compound & symmetry & system & functional & remark & specific surface energy [J m⁻²] \\
\hline
Pd13Te2 & C2/m & (021) surface & DFT (r2SCAN) & - & 1.30 \\
tetragonal Si₂BP & I4̄2d, tetragonal & (211) facet & DFT (r2SCAN) & may be polar & 1.80 \\
trigonal MgCdTeS & P3m1, trigonal & (101̄0) facet & r²SCAN+rVV10 & - & 0.39 \\
cubic ordered Mg₀.₇₅Cd₀.₂₅Se & P4̄3m, cubic & (210) facet & r²SCAN+rVV10 & - & 0.83 \\
hexagonal ScNb₂B₆ & P6/mmm, hexagonal & (101̄3) facet & DFT (r2SCAN) & - & 2.51 \\
monoclinic ZnZrNb₂O₈ & P2, monoclinic & (111̄) facet & r²SCAN+rVV10 & - & 1.26 \\
tetragonal CsCdIn₃ & I4mm, tetragonal & (103) facet & r²SCAN+rVV10 & - & 0.54 \\
Ba3As2P & P-62m & (21-32) surface & r²SCAN+rVV10 & may be polar & 0.76 \\